| crystal | system | theory | remark | result |
|---|---|---|---|---|
| the reaction CH2NH* → CHNH* + H* on Al/Ru-terminated RuAl(110) | - | r2SCAN+rVV10//rev-vdW-DF2 | not checked against measurements; the slab's lower magnetic state isn't used | reaction energy (each species adsorbed separately) -0.63 eV |
| the reaction Al(CH3)2* → Al(CH3)* + CH3* on Al-terminated D023-ZrAl3(110) | - | RPBE//rev-vdW-DF2 | this method puts whole depositions too far uphill | reaction energy (each species adsorbed separately) -0.23 eV |
| the reaction Ti(CH3)2Cp2* → Ti(CH2)(CH3)Cp2* + H* on Si/Ti-terminated Ti5Si3(0001) | - | RPBE//rev-vdW-DF2 | this method puts whole depositions too far uphill; the program warned about an electronic state; a bond is so stretched that an adsorbate may be little more than its pieces; an adsorbate's ring lies on the surface, and has nearly left its metal | reaction energy (each species adsorbed separately) -0.64 eV |
| CH3CH2CH3* → CH3CH2CH2* + H* on Ir(100) | - | r2SCAN+rVV10//rev-vdW-DF2 | not checked against measurements | reaction energy (each species adsorbed separately) -0.52 eV |
| reaction Hf(MeCp)2* → Hf(cyclo[C(CH2)CHCHCHCH])(MeCp)* + H* on Hf/N-terminated HfN(100) | - | RPBE//rev-vdW-DF2 | this method puts whole depositions too far uphill; an adsorbate's ring lies on the surface, and has nearly left its metal | reaction energy (each species adsorbed separately) -0.65 eV |
| reaction Ti(CH2)(CH3)Cp2* → Ti(CH3)Cp2* + CH2* on N/Ti-terminated TiN(100) | - | rev-vdW-DF2 | this method puts whole depositions too far uphill | reaction energy (each species adsorbed separately) 0.12 eV |
| SiHF3* → SiF3* + H* on Pt(111) | - | RPBE//rev-vdW-DF2 | not checked against measurements | reaction energy (each species adsorbed separately) -1.16 eV |
| amorphous HfSiO4 | reaction Hf-O + HBr → Hf-Br + H-O of one molecule with one Hf-O bond, lowest found in a search over such bonds | r2SCAN+rVV10 | this method missed its lab check on reaction energies; a learned potential made the glass; the search is unsure in glasses with a metal; the attacked bond doesn't fully break | reaction energy (from the free gas and the empty glass, negative if favourable) -1.38 eV |
| amorphous GeS2 | reaction Ge-S + H2 → Ge-H + H-S of one molecule with one Ge-S bond, at one 2.26 Å bond picked as typical, with the attacked Ge bonded to 4 S, and the leaving S to 2 Ge at an angle of 83° to the bond | r2SCAN+rVV10 | this method missed its lab check on reaction energies; a learned potential made the glass | reaction energy (from the free gas and the empty glass, negative if favourable) 0.43 eV |
| reaction Ti(N(CH3)2)2Cl* → Ti(N(CH3)2)2* + Cl* on Si/Ti-terminated C54-TiSi2(131) (axes a < b < c) | - | rev-vdW-DF2 | this method puts whole depositions too far uphill | reaction energy (each species adsorbed separately) 0.02 eV |
| CH3CH(CH3)NCC* → CH3CH(CH3)N* + C2* on Co/Si-terminated CoSi2(110) | - | RPBE//rev-vdW-DF2 | not checked against measurements | reaction energy (each species adsorbed separately) -0.50 eV |
| Si3H8* → SiH3SiH2SiH2* + H* on Co/Si-terminated CoSi(100) with 3.2 Me-amd per nm² | 1.56 nm² cell, Me-amd: N,N'-dimethylacetamidinate | RPBE//rev-vdW-DF2 | not checked against measurements; it may split as it lands; the layer rearranges into a lower form than its reference; the layer has a lower arrangement that the search missed | reaction energy (each species adsorbed separately) -0.21 eV |